First-principles data

Formula	Case	Theory	Remark	Result
amorphous MoO3 with 4.1 OH per nm² (a model of molybdenum's native oxide)	reaction C6H6N* + H2 → aniline + H* at a full inhibitor layer of aniline (bound by aniline + OH* → C6H6N* + H2O; 2.7 per nm²), 1.46 nm² cell, gas at 10 Pa	transition-state theory on r2SCAN+rVV10	this method missed its lab check on layers' densities and losses; a structure isn't fully relaxed; one patch of a glass that a learned potential made	Arrhenius activation energy for desorption of the gaseous product at 250 °C 0.65 eV; log10 of the attempt frequency for desorption of the volatile product in s⁻¹ at 250 °C 18.4; log10 k in s⁻¹ for the product desorption step at 250 °C 12.2
bare TiN(100)	reaction MoO2Cl2 → MoO2Cl* + Cl* at a full inhibitor layer of 2,2,6,6-tetramethyl-3,5-heptanedione (enol) (bound by Hthd → C11H19O2* + ½ H2; 1.7 per nm²), 1.78 nm² cell	rev-vdW-DF2//r2SCAN+rVV10	not checked against measurements; its electronic state is in doubt	adsorbed-product state energy with respect to the isolated reactants -3.37 eV
(0001) face of AlN with NH2 on three quarters of the surface aluminum atoms and NH3 on the remainder, after MoO2Br2 converts one N-H* site to N-MoO2Br* with loss of HBr	reaction MoO2Br* + H2 → MoHO2* + HBr, lateral cell area: 1.00 nm²	ωB97M-V//r2SCAN+rVV10	not checked against measurements; the polar slab has an unscreened field; the precursor's own reaction is doubtful	net reaction energy with reactants and products at infinite separation 1.32 eV
clean Cu(111) surface	reaction [C6H6N]* + Si2Cl6 → Cl* + [C6H6N]Si(SiCl3)Cl2 at a full inhibitor layer of aniline (bound by aniline → C6H6N* + ½ H2; 5.4 per nm²), at a gas pressure of 10 Pa, in a 1.48 nm² simulation cell	transition-state theory on optB88-vdW//r2SCAN+rVV10	not checked against measurements; a surface atom is drawn up, over an unknown barrier; with estimated vibrations	Arrhenius activation energy for desorption of the gaseous product at 400 °C 1.02 eV; log10 k in s⁻¹ for the product desorption step at 400 °C 10.4
amorphous Si3N4 surface with 4.3 NH2 nm⁻² and 4.3 NH nm⁻²	reaction N-H* + MoCp2H2 → N-MoH(C5H5)2* + H2 (MoCp2H2 = bis(cyclopentadienyl)dihydridomolybdenum) at a full inhibitor layer of acetic acid (bound by AcOH + NH2* → C2H3O2* + NH3; 4.3 per nm²), less one molecule per cell,, lateral cell area: 1.16 nm²	optB88-vdW//r2SCAN+rVV10	not checked against measurements; its edge-sharing tetrahedra may be unusually reactive; one patch of a glass that a learned potential made; the slab has a lower form	adsorbed-product state energy with respect to the isolated reactants 0.51 eV; net reaction energy with reactants and products at infinite separation 0.63 eV
clean Ru(10-10) surface	reaction Hf(NMe2)4 → Hf(NMe2)3* + NMe2* (Hf(NMe2)4 = tetrakis(dimethylamido)hafnium), lateral cell area: 0.92 nm²	RPBE//r2SCAN+rVV10	r2SCAN+rVV10 missed its lab check on barriers; crowded by its periodic images; its electronic state is in doubt; r2SCAN+rVV10's magnetism here may be an artefact	activation energy Ea referenced to the adsorbed state 0.75 eV; ΔETS (vs. separated reactants) 0.07 eV
a-SiO2 (4.1 OH/nm²)	reaction O-[C6H15Si]* + Ru(EtCp)2 → O-Ru(EtCp)* + [C6H15Si]EtCp (Ru(EtCp)2 = bis(ethylcyclopentadienyl)ruthenium) at a full inhibitor layer of (tert-butyl)(dimethylamino)dimethylsilane (bound by SiMe2(tBu)(NMe2) + H* → SiC6H15* + C2H7N; 2.1 per nm²), less one molecule per cell,, lateral cell area: 1.45 nm²	r2SCAN+rVV10	not checked against measurements; from a constrained structure, not a true saddle; one patch of a glass that a learned potential made; the slab has a lower form	ΔETS (vs. separated reactants) 4.13 eV; activation energy Ea referenced to the adsorbed state 5.03 eV
Si(110) surface with each topmost Si atom capped by one hydrogen atom	RuO4 adsorbed, lateral cell area: 1.25 nm²	transition-state theory on optB88-vdW//r2SCAN+rVV10	not checked against measurements; a lower, reacted state exists; an electron probably moves on adsorption	Arrhenius Ea for molecular desorption at 250 °C 0.30 eV; log10 k_des (k_des in s⁻¹) for desorption of the intact molecule at 150 °C 11.3; log10 k_des (k_des in s⁻¹) for desorption of the intact molecule at 250 °C 12.0; log10 k_des (k_des in s⁻¹) for desorption of the intact molecule at 350 °C 12.4; log10 k_des (k_des in s⁻¹) for desorption of the intact molecule at 450 °C 12.7
a-Al2O3 (7.2 OH/nm²)	reaction O-H* + MoCl5 → O-MoCl4* + HCl at a full inhibitor layer of phenylphosphonic acid (bound by PhPO3H2 + OH* → PC6H6O3* + H2O; 3.6 per nm²), lateral cell area: 1.11 nm²	rev-vdW-DF2//r2SCAN+rVV10	not checked against measurements; a higher saddle may lie on the way; one patch of a glass that a learned potential made; the slab has a lower form	ΔETS (vs. separated reactants) 3.01 eV; activation energy Ea referenced to the adsorbed state 3.85 eV; shift of the transition-state energy by the inhibitor, inhibited less uninhibited surface, each at its best site 4.03 eV
(0001) surface of cobalt with all fcc hollow sites occupied by hydrogen atoms	reaction Ru(tmm)(CO)3 → Ru(tmm)(CO)2* + CO* (Ru(tmm)(CO)3 = tricarbonyl(trimethylenemethane)ruthenium), at a gas pressure of 10 Pa, in a 0.84 nm² simulation cell	transition-state theory on optB88-vdW//r2SCAN+rVV10	r2SCAN+rVV10 missed its lab check on sticking probabilities; a by-product's leaving isn't counted; a lower path may exist; another reaction may be faster; the product can fall back, so it assumes a further step that takes 1 s	log10 of the net rate per site in s⁻¹ at 150 °C, ignoring competing reactions -20.5; log10 of the net rate per site in s⁻¹ at 250 °C, ignoring competing reactions -16.9; log10 of the net rate per site in s⁻¹ at 350 °C, ignoring competing reactions -15.0; log10 of the net rate per site in s⁻¹ at 450 °C, ignoring competing reactions -14.2
monoclinic HfO2(001) (aminated, bridging NH2: 3.8 nm⁻², bridging OH: 3.8 nm⁻²)	reaction O-H* + MoO2Cl2 → O-MoO2Cl* + HCl at a full inhibitor layer of aniline (bound by aniline + NH2* → C6H6N* + NH3; 3.8 per nm²), lateral cell area: 1.06 nm²	optB88-vdW//r2SCAN+rVV10	not checked against measurements; from a constrained structure, not a true saddle; the slab has a lower form	ΔETS (vs. separated reactants) 1.13 eV; activation energy Ea referenced to the adsorbed state 1.77 eV; shift of the transition-state energy by the inhibitor, inhibited less uninhibited surface, each at its best site 1.83 eV
clean W(110) surface	reaction C8H10N* + H2O → PhNMe2 + OH* at a full inhibitor layer of N,N-dimethylaniline (bound by PhNMe2 → C8H10N* + ½ H2; 2.0 per nm²), lateral cell area: 1.48 nm²	r2SCAN+rVV10	-	dTS(H–C) of the bond formed in the reaction 1.37 Å; dTS(O–H) of the bond cleaved in the reaction 1.33 Å; smallest of the 13 scissile carbon–tungsten bond distances at the transition state 2.15 Å; longest carbon–tungsten distance in the transition state among the 13 such bonds broken in the reaction 3.07 Å; dTS(N–W) of the bond cleaved in the reaction 2.27 Å; minimum possible magnitude of the transition state's imaginary frequency 1369 cm⁻¹
bare NiAl(110)	reaction Ru(EtCp)2 → C14H17Ru* + H* (by C-H scission; Ru(EtCp)2 = bis(ethylcyclopentadienyl)ruthenium) at a full inhibitor layer of aniline (bound by aniline → C6H6N* + ½ H2; 4.3 per nm²), 0.92 nm² cell	optB88-vdW//r2SCAN+rVV10	not checked against measurements; from a constrained structure, not a true saddle	ΔETS (vs. separated reactants) 3.02 eV; activation energy Ea referenced to the adsorbed state 4.04 eV; shift of the transition-state energy by the inhibitor, inhibited less uninhibited surface, each at its best site 3.07 eV
wurtzite CoO(0001) with 5.7 bridging OH per nm² (a model of cobalt's native oxide)	reaction Ru(tmm)(CO)3 → Ru(tmm)(CO)2* + CO (Ru(tmm)(CO)3 = tricarbonyl(trimethylenemethane)ruthenium) at a full inhibitor layer of 3-hexyne (bound by hexyne + H* → C6H11*; 2.8 per nm²), 1.40 nm² cell, gas at 10 Pa	transition-state theory on HSE06-D3(BJ)//r2SCAN+rVV10	not checked against measurements; from a constrained structure, not a true saddle; the final products' energy is unknown; with estimated vibrations	log10 of the net rate per site in s⁻¹ at 150 °C, ignoring competing reactions -50.8; log10 of the net rate per site in s⁻¹ at 250 °C, ignoring competing reactions -41.2; log10 of the net rate per site in s⁻¹ at 350 °C, ignoring competing reactions -34.7
clean CoSi2(111) surface with Si-Co-Si trilayer termination	reaction [C5H14NSi]* + Ru(tmm)(CO)3 → [C5H14NSi]Ru(tmm)(CO)2* + CO (Ru(tmm)(CO)3 = tricarbonyl(trimethylenemethane)ruthenium) at a full inhibitor layer of (dimethylamino)trimethylsilane (bound by SiMe3(NMe2) → SiC5H14N* + H*; 2.7 per nm²), at a gas pressure of 10 Pa, in a 1.10 nm² simulation cell	transition-state theory on r2SCAN+rVV10	not checked against measurements; from a constrained structure, not a true saddle; with estimated vibrations	log10(ν / s⁻¹) of the reaction out of the adsorbed state at 250 °C 10.7; decadic logarithm of the rate coefficient in s⁻¹ for reaction out of the adsorbed state at 250 °C -24.9
bare Ru(0001) versus α-cristobalite SiO2(101) with 4.9 single silanols per nm²	initial uptake of bis(cyclopentadienyl)ruthenium with no inhibitor, precursor pressure of 10 Pa	transition-state theory on rev-vdW-DF2//r2SCAN+rVV10 (no better than guessing on published processes)	this method missed its lab check on sticking probabilities; first steps on ideal surfaces, not a film's selectivity; this approach missed its lab check on selectivity; uptake on Ru(0001) may be too high	uptake rate ratio, Ru(0001) versus hydroxylated cristobalite (log10), at 250 °C 19.5; uptake rate ratio, Ru(0001) versus hydroxylated cristobalite (log10), at 350 °C 16.2
amorphous InGaZnO4 with 6.9 OH per nm²	reaction O-H* + MoOCl4 → O-MoOCl3* + HCl, 1.16 nm² cell, gas at 10 Pa	transition-state theory on rev-vdW-DF2//r2SCAN+rVV10	this method missed its lab check on sticking probabilities; a higher saddle may lie on the way; an unconfirmed saddle; from a constrained structure, not a true saddle; one patch of a glass that a learned potential made; the slab has a lower form; with estimated vibrations	log10 of the reaction probability at 250 °C 0.0
hydroxylated monoclinic ZrO2(-111), with 4.5 bridging OH per nm², carrying the product of O-H* + Ru(PhEt)(Et-chd) → O-Ru(PhEt)(Et-chd·H)*	reaction Ru(PhEt)(Et-chd·H)* + H2 → RuH(PhEt)* + Et-chd·H2, lateral cell area: 1.33 nm²	rev-vdW-DF2//r2SCAN+rVV10	not checked against measurements	adsorbed-product state energy with respect to the isolated reactants -0.22 eV; net reaction energy with reactants and products at infinite separation -0.10 eV; energy of desorption of the volatile product 0.12 eV
amorphous Ta2O5 with 4.7 OH per nm², carrying the product of O-H* + Mo(NMe2)4 → O-Mo(NMe2)3* + HNMe2 (with further changes of bonds)	H2 adsorbed, 1.27 nm² cell, gas at 10 Pa	transition-state theory on HSE06-D3(BJ)//r2SCAN+rVV10	not checked against measurements; one patch of a glass that a learned potential made; the precursor's own reaction is doubtful; the slab has a lower form	common logarithm of the fraction of sites occupied by the intact molecule at equilibrium at 250 °C, disregarding reactions -7.5
hydroxyl-covered hexagonal La2O3(0001) (OH coverage 10.0 nm⁻²)	RuO4 adsorbed, lateral cell area: 1.20 nm²	r2SCAN+rVV10	an electron probably moves on adsorption; its electronic state is in doubt; the slab has a lower form; the surface has many forms, and lower ones may exist	minimum Ru(molecule)–O(surface) distance 2.30 Å; minimum O(molecule)–La(surface) distance 2.94 Å; minimum O(molecule)–H(surface) distance 2.04 Å; net charge of the adsorbed molecule by Bader charge analysis -0.32 e
clean Rh(111) surface	reaction Hf(NMe2)4 → C8H23HfN4* + H* (by C-H scission; Hf(NMe2)4 = tetrakis(dimethylamido)hafnium), at a gas pressure of 10 Pa, in a 0.99 nm² simulation cell	transition-state theory on optB88-vdW//r2SCAN+rVV10	r2SCAN+rVV10 missed its lab check on sticking probabilities; assumes that the H is carried off; crowded by its periodic images; its electronic state is in doubt; r2SCAN+rVV10's magnetism here may be an artefact	log10 of the net rate per site in s⁻¹ at 150 °C, ignoring competing reactions 4.1; log10 of the net rate per site in s⁻¹ at 250 °C, ignoring competing reactions 4.1; log10 of the net rate per site in s⁻¹ at 350 °C, ignoring competing reactions 4.0; log10 of the net rate per site in s⁻¹ at 450 °C, ignoring competing reactions 4.0
disordered RuO2/Ru(0001) with 3.8 OH nm⁻², a stand-in for ruthenium's native oxide	reaction Ru(EtCp)2 → C14H17Ru* + H* (by C-H scission; Ru(EtCp)2 = bis(ethylcyclopentadienyl)ruthenium) at a full inhibitor layer of acetic acid (bound by AcOH + OH* → C2H3O2* + H2O; 3.8 per nm²), less one molecule per cell,, at a gas pressure of 10 Pa, in a 1.57 nm² simulation cell	transition-state theory on rev-vdW-DF2//r2SCAN+rVV10	not checked against measurements; from a constrained structure, not a true saddle; its electronic state is in doubt; one patch of a glass that a learned potential made; the product can fall back, so it assumes a further step that takes 1 s; the reference layer relaxed to a lower form; with estimated vibrations	log10 of the net rate per site in s⁻¹ at 150 °C, ignoring competing reactions -17.5; log10 of the net rate per site in s⁻¹ at 250 °C, ignoring competing reactions -17.0; log10 of the net rate per site in s⁻¹ at 350 °C, ignoring competing reactions -16.6